{"formula": "wurtzite ZnO", "sg": "P63mc", "case": "Cu on Zn's site next to S on O's site, charge +2, spin 1/2, about C1 symmetry, nucleus: Zn with 4 O at 1.91 to 2.03 Å and 1 Cu at 2.59 Å, 2.59 Å from the atom with the most spin", "xc": "PBEsol on HSE06 geometries", "remark": "the sign means little, as η is near 1", "quadrupole coupling eQVzz/h of ⁶⁷Zn [MHz]": 15.6}